Computed values

When a single Ru adatom on the Cu(111) surface whose outermost layer is one-quarter Pt is calculated with DFT (PBEsol) (remark: the same calculation in r2SCAN+rVV10 missed its lab check on metal adatoms; the added element's arrangement is assumed), the adsorption energy from the free atom (negative if bound) is -3.933 eV.
We ran DFT (PBEsol) on a single Al adatom on the Mo(110) surface (remark: the same calculation in r2SCAN+rVV10 missed its lab check on metal adatoms) and found that its adsorption energy from the free atom (negative if bound) is -4.207 eV.
We ran r2SCAN+rVV10 on the Mo adatom on pseudomorphic 2 ML Re/Ru(0001) (remark: this method missed its lab check on metal adatoms; the added element's arrangement is assumed) and found that its adsorption energy from the free atom (negative if bound) is -4.589 eV.
We ran RPBE on a lone cobalt adatom on a pseudomorphic Ti monolayer film on Ta(110) (remark: the same calculation in r2SCAN+rVV10 missed its lab check on metal adatoms; functionals disagree on its spin; the added element's arrangement is assumed) and found that its adsorption energy from the free atom (negative if bound) is -4.166 eV.
When a single Ir adatom on Ir(111) with Sn in a quarter of its top layer is calculated with r2SCAN+rVV10 (remark: this method missed its lab check on metal adatoms; the program warned about an electronic state; the added element's arrangement is assumed), the adsorption energy from the free atom (negative if bound) is -5.007 eV.
When a W self-adatom on W(110) with 25 at.% Sb in the outermost layer is calculated with DFT (PBEsol) (remark: the same calculation in r2SCAN+rVV10 missed its lab check on metal adatoms; the adatom is metastable, as it's lower once it enters or rearranges the surface; the adatom is partly embedded, or the surface buckles under it; the added element's arrangement is assumed), the adsorption energy from the free atom (negative if bound) is -6.493 eV.
We ran RPBE on a Rh self-adatom on Rh(111) with 25 at.% Sn in the outermost layer (remark: the same calculation in r2SCAN+rVV10 missed its lab check on metal adatoms; the added element's arrangement is assumed) and found that its adsorption energy from the free atom (negative if bound) is -3.477 eV.
We ran r2SCAN+rVV10 on a single Ru adatom on the Co(0001) surface whose outermost layer is one-quarter Zr (remark: this method missed its lab check on metal adatoms; the added element's arrangement is assumed) and found that its adsorption energy from the free atom (negative if bound) is -5.764 eV.